DFT results

AM05 predicts that CsCl-type lithium auride [Pm-3m, No. 221] (+2% biaxial strain in the (111) plane) has a density of states within about 0.2 eV of the Fermi level of 0.236 states/eV per atom, a mean Fermi velocity of 11.34 10⁵ m/s, an energy relative to the unstrained cell of 6.030 meV/atom and a mean in-plane stress, positive in tension of 3.063 GPa. GGA-PBE gives monoclinic Au3AgSn4 [P2/m, No. 10] a density of states within about 0.2 eV of the Fermi level of 0.367 states/eV per atom. GGA-PBEsol gives Th3Al2 [P4/mbm] (+3% biaxial strain in the (001) plane, other dimensions held) a density of states within about 0.2 eV of the Fermi level of 1.210 states/eV per atom, an energy relative to the unstrained cell of 25.27 meV/atom and a mean in-plane stress, positive in tension of 4.795 GPa. revPBE+D3(BJ) gives tetragonal CuSbF2Br2 [P4mm, No. 99] a density of states within about 0.2 eV of the Fermi level of 0.137 states/eV per atom. r²SCAN predicts that rhombohedral InPbS [R-3m, No. 166] has a density of states within about 0.2 eV of the Fermi level of 0.555 states/eV per atom. GGA-PBE predicts that CuInSe2 [C2/m] (on the lattice of CuInS2) has a density of states within about 0.2 eV of the Fermi level of 0.360 states/eV per atom and a mean Fermi velocity of 5.369 10⁵ m/s. GGA-PBE gives orthorhombic WMo3 [Cmmm, No. 65] a density of states within about 0.2 eV of the Fermi level of 0.598 states/eV per atom and a mean Fermi velocity of 7.174 10⁵ m/s. GGA-PBE gives trigonal Mo3RuCo2Si3 [P3m1, No. 156] a density of states within about 0.2 eV of the Fermi level of 0.640 states/eV per atom. GGA-PBE predicts that monoclinic Cr2WMoN4 [Cm, No. 8] (-1.2% biaxial strain in the (100) plane) has a density of states within about 0.2 eV of the Fermi level of 0.650 states/eV per atom, an energy relative to the unstrained cell of 5.569 meV/atom and a mean in-plane stress, positive in tension of -7.913 GPa. AM05 gives Ni3Au [Pm-3m] a density of states within about 0.2 eV of the Fermi level of 1.730 states/eV per atom, a mean Fermi velocity of 2.126 10⁵ m/s, a spin polarisation near the Fermi level of -76.49 %, a shear modulus (Hill average) of 76.74 GPa, a Young's modulus (Hill average) of 204.8 GPa and an elastic constant C11 of 257.2 GPa. revPBE gives tetragonal CoNiCu [I4mm, No. 107] (+2% biaxial strain in the (100) plane) a density of states within about 0.2 eV of the Fermi level of 0.868 states/eV per atom, a mean Fermi velocity of 3.238 10⁵ m/s, a spin polarisation near the Fermi level of -64.51 % and a largest spin moment on one atom of 1.717 μB. MS2 predicts that rhombohedral Hf3V2N5 [R-3m, No. 166] has a density of states within about 0.2 eV of the Fermi level of 0.471 states/eV per atom. GGA-PBEsol predicts that orthorhombic Zr2CuAuIn [Cmmm, No. 65] has a density of states within about 0.2 eV of the Fermi level of 0.643 states/eV per atom. r²SCAN predicts that orthorhombic Ta2F [Fmmm, No. 69] has a density of states within about 0.2 eV of the Fermi level of 0.542 states/eV per atom and a mean Fermi velocity of 5.391 10⁵ m/s. revTPSS gives ZrTiGe2 [Amm2] a density of states within about 0.2 eV of the Fermi level of 0.408 states/eV per atom. GGA-PBEsol gives orthorhombic WRuP2 [Pmn21, No. 31] (+3% shear strain between [100] and [001]) a density of states within about 0.2 eV of the Fermi level of 0.610 states/eV per atom, an energy relative to the unstrained cell of 4.513 meV/atom and a shear stress of 3.531 GPa. PBE+D3(BJ) predicts that HfTiPtSe6 [P3m1] (+3% biaxial strain in the (0001) plane) (remark: doubtful) has a density of states within about 0.2 eV of the Fermi level of 0.258 states/eV per atom. rVV10 gives NbWO5 [I4mm] a density of states within about 0.2 eV of the Fermi level of 0.285 states/eV per atom. GGA-PBE gives cubic perovskite SrTaO3 [Pm-3m] (remark: doubtful) a density of states within about 0.2 eV of the Fermi level of 0.237 states/eV per atom. optB86b-vdW predicts that PdNi3Si2 [P-3m1] (at 3 GPa) has a density of states within about 0.2 eV of the Fermi level of 0.541 states/eV per atom. GGA-PBE gives C3Si5 [Cm] (at 8 GPa) a density of states within about 0.2 eV of the Fermi level of 0.299 states/eV per atom. LDA+SOC gives a two-dimensional (2D) nanosheet of TiSSe (+2.4% uniaxial strain in its plane, at right angles to a shortest lattice vector) (remark: doubtful) a density of states within about 0.2 eV of the Fermi level of 0.203 states/eV per atom. WC predicts that rhombohedral Li4Au2GaPb [R3m, No. 160] has a density of states within about 0.2 eV of the Fermi level of 0.292 states/eV per atom. PBE+SOC predicts that tetragonal zinc silicon diarsenide [P4/mmm, No. 123] has a density of states within about 0.2 eV of the Fermi level of 0.439 states/eV per atom.